When K3MnO3 in P21/c is calculated with HSE06, the computed least direct gap is 3.18 eV.
We ran HSE06 on UNpBr6 in C2/m and found that its computed least direct gap is 2.49 eV.
When C16H32In2N4 in P-1 is calculated with HSE06, the computed least direct gap is 5.14 eV and the computed band gap with spin-orbit coupling is 5.14 eV.
When Y3AsSe6 in Cmc21 is calculated with HSE06, the computed least direct gap is 1.69 eV and the computed band gap with spin-orbit coupling is 1.60 eV.
We ran r2SCAN on Cs3P6N11 in P4132 and found that its computed least direct gap is 4.69 eV.
We ran HSE06 on PaCl4 in I41/amd and found that its computed least direct gap is 3.06 eV.
When Rb2PaNp2Se6 in C2/m is calculated with HSE06, the computed least direct gap is 1.97 eV.
We ran HSE06 on C9H6FNO3S in P-1 and found that its computed least direct gap is 4.00 eV and its computed band gap with spin-orbit coupling is 4.00 eV.
We ran HSE06 on C12H10Cl2CsN2O4 in P-1 and found that its computed least direct gap is 0.77 eV and its computed band gap with spin-orbit coupling is 0.77 eV.
When Rb3K2InBr6 in C2/m is calculated with HSE06, the computed least direct gap is 4.02 eV and the computed band gap with spin-orbit coupling is 3.94 eV.
When BiFeSbO6 in P-3 is calculated with HSE06, the computed least direct gap is 1.47 eV and the computed band gap with spin-orbit coupling is 1.10 eV.
When Ba2InUO6 in I4/m is calculated with HSE06, the computed least direct gap is 3.93 eV.